First-principles data

formula & symmetry & observed & method & result \\
\hline
CrVO$_4$ (chromium orthovanadate) & Cc & - & r2SCAN+U with independent particles and r2SCAN+U's gap, at long wavelengths & independent-particle birefringence Δn in the long-wavelength limit 0.479; long-wavelength refractive index (IPA) 3.02 \\
GaGe$_2$AsH$_2$Cl$_2$ & P3m1 & - & r2SCAN with independent particles and HSE06's gap, at long wavelengths & independent-particle birefringence Δn in the long-wavelength limit 0.541; long-wavelength refractive index (IPA) 2.45 \\
InS (indium monosulfide) & P$\bar{3}$m1 & - & r2SCAN+rVV10 with independent particles and HSE06's gap, at long wavelengths & independent-particle birefringence Δn in the long-wavelength limit 0.150; long-wavelength refractive index (IPA) 2.57 \\
Ga$_2$Te$_5$ (digallium pentatelluride) & I4/m & - & an independent-particle absorption spectrum (r2SCAN+rVV10, shifted to HSE06's gap) & independent-particle birefringence Δn in the long-wavelength limit 0.740; spread in the absorption edge across light polarizations 0.40 eV; long-wavelength refractive index (IPA) 3.63; high-frequency dielectric constant ε$_∞$ in the independent-particle approximation 13.20; theoretical maximum solar cell efficiency for a film 50 nm thick 16.3 %; computed absorption onset relative to the band gap 0.10 eV \\
Ti$_2$O$_3$ (titanium sesquioxide) & Cc & - & r2SCAN+U with independent particles and r2SCAN+U's gap, at long wavelengths & independent-particle birefringence Δn in the long-wavelength limit 0.207; long-wavelength refractive index (IPA) 2.65 \\
double perovskite Ca$_2$FeOsO$_6$ & - & - & r2SCAN+U with independent particles and r2SCAN+U's gap, at long wavelengths & independent-particle birefringence Δn in the long-wavelength limit 0.043; long-wavelength refractive index (IPA) 2.59 \\
Cs$_4$Cd$_3$Te$_7$ & Cm & - & r2SCAN+rVV10 with independent particles and HSE06's gap, at long wavelengths & independent-particle birefringence Δn in the long-wavelength limit 0.422; long-wavelength refractive index (IPA) 2.45 \\
CaMg$_2$P$_2$ & P$\bar{3}$m1 & - & r2SCAN with independent particles and G0W0's gap, at long wavelengths & independent-particle birefringence Δn in the long-wavelength limit 0.046; long-wavelength refractive index (IPA) 2.55 \\
GaSe (gallium(II) selenide) & I4/mcm & GaSe (hexagonal, P-6m2): size of the birefringence 0.34 (approximate); GaSe (phase not stated): refractive index 2.6 (mid-infrared) & r2SCAN with independent particles and HSE06's gap, at long wavelengths & independent-particle birefringence Δn in the long-wavelength limit 0.122; long-wavelength refractive index (IPA) 3.16 \\
La$_3$BeTiS$_7$ & P6$_3$ & - & r2SCAN with independent particles and HSE06's gap, at long wavelengths & independent-particle birefringence Δn in the long-wavelength limit 0.487; long-wavelength refractive index (IPA) 2.66 \\
RbKTe$_2$ & Pbam & - & r2SCAN+rVV10 with independent particles and HSE06's gap, at long wavelengths & independent-particle birefringence Δn in the long-wavelength limit 0.640; long-wavelength refractive index (IPA) 2.38 \\
Tl4RaSe7 & Pmn21 & - & an independent-particle absorption spectrum (r2SCAN+rVV10, shifted to HSE06's gap) & independent-particle birefringence Δn in the long-wavelength limit 0.692; spread in the absorption edge across light polarizations 0.54 eV; long-wavelength refractive index (IPA) 3.19; high-frequency dielectric constant ε$_∞$ in the independent-particle approximation 10.15; theoretical maximum solar cell efficiency for a film 50 nm thick 17.0 %; computed absorption onset relative to the band gap 0.19 eV \\
MoO$_2$Cl$_2$ (molybdenum(VI) dichloride dioxide) & R32 & - & r2SCAN with independent particles and HSE06's gap, at long wavelengths & independent-particle birefringence Δn in the long-wavelength limit 0.231; long-wavelength refractive index (IPA) 2.01 \\
CuSbTeS & Pnma & - & r2SCAN with independent particles and HSE06's gap, at long wavelengths & independent-particle birefringence Δn in the long-wavelength limit 0.640; long-wavelength refractive index (IPA) 3.99 \\
Ba$_2$CuO$_3$ & Cmcm & - & r2SCAN+U with independent particles and r2SCAN+U's gap, at long wavelengths & independent-particle birefringence Δn in the long-wavelength limit 0.322; long-wavelength refractive index (IPA) 2.32 \\
NaPrS2 & P4/mmm & - & r2SCAN+rVV10 with independent particles and HSE06's gap, at long wavelengths & independent-particle birefringence Δn in the long-wavelength limit 0.220; long-wavelength refractive index (IPA) 2.36 \\